DFT results

r²SCAN predicts that Ba2Au3Si (space group No. 25) has a shear modulus of 20.4 GPa, a Young's modulus of 54.2 GPa, a Poisson ratio of 0.33, a density of 8.87 g/cm³, a hydrostatic bulk modulus of 51.1 GPa and a universal anisotropy index of 0.46.
r²SCAN predicts that Ag2CdSiS4 (space group No. 121) has a shear modulus of 16.9 GPa, a Young's modulus of 46.7 GPa, a Poisson ratio of 0.38, a density of 4.51 g/cm³, a hydrostatic bulk modulus of 63.9 GPa and a universal anisotropy index of 0.47.
r²SCAN predicts that ScNbPt2Sn2 (space group Pmn21) has a shear modulus of 66.0 GPa, a Young's modulus of 172 GPa, a Poisson ratio of 0.30, a density of 10.2 g/cm³, a hydrostatic bulk modulus of 144 GPa and a universal anisotropy index of 0.11.
r²SCAN gives Mg6Rh5Zn (space group No. 71) a shear modulus of 56.2 GPa, a Young's modulus of 145 GPa, a Poisson ratio of 0.29, a density of 6.71 g/cm³, a hydrostatic bulk modulus of 116 GPa and a universal anisotropy index of 0.83.
r²SCAN+rVV10 predicts that Sn3S4 (space group C2/m) has a shear modulus of 21.1 GPa, a Young's modulus of 53.8 GPa, a Poisson ratio of 0.27, a density of 4.75 g/cm³, a hydrostatic bulk modulus of 34.0 GPa and a universal anisotropy index of 1.5.
r²SCAN+U predicts that TiVF6 (space group R-3) has a shear modulus of 27.4 GPa, a Young's modulus of 50.8 GPa, a Poisson ratio of -0.07, a density of 3.19 g/cm³, a hydrostatic bulk modulus of 10.3 GPa and a universal anisotropy index of 5.2.
r²SCAN+rVV10 predicts that CaAl2I8 (space group No. 12) has a shear modulus of 4.6 GPa, a Young's modulus of 11.7 GPa, a Poisson ratio of 0.28, a density of 4.01 g/cm³, a hydrostatic bulk modulus of 8.2 GPa and a universal anisotropy index of 1.7.
r²SCAN predicts that Sc2CuGa3 (space group No. 156) has a shear modulus of 69.6 GPa, a Young's modulus of 168 GPa, a Poisson ratio of 0.20, a density of 5.84 g/cm³, a hydrostatic bulk modulus of 92.9 GPa and a universal anisotropy index of 0.13.
r²SCAN gives Ba5MnN5 (space group No. 12) a shear modulus of 17.8 GPa, a Young's modulus of 45.9 GPa, a Poisson ratio of 0.29, a density of 4.97 g/cm³, a hydrostatic bulk modulus of 35.2 GPa and a universal anisotropy index of 1.4.
r²SCAN gives WO2(TeO3) (space group Cc) a shear modulus of 33.2 GPa, a Young's modulus of 82.0 GPa, a Poisson ratio of 0.23, a density of 6.58 g/cm³, a hydrostatic bulk modulus of 47.7 GPa and a universal anisotropy index of 1.7.
r²SCAN gives La2Au3ZnGa4 (space group No. 115) a shear modulus of 37.5 GPa, a Young's modulus of 99.7 GPa, a Poisson ratio of 0.33, a density of 9.81 g/cm³, a hydrostatic bulk modulus of 97.1 GPa and a universal anisotropy index of 0.57.
r²SCAN+rVV10 gives CaGa2Cl8 (space group No. 12) a shear modulus of 3.6 GPa, a Young's modulus of 9.7 GPa, a Poisson ratio of 0.35, a density of 2.52 g/cm³, a hydrostatic bulk modulus of 9.3 GPa and a universal anisotropy index of 4.5.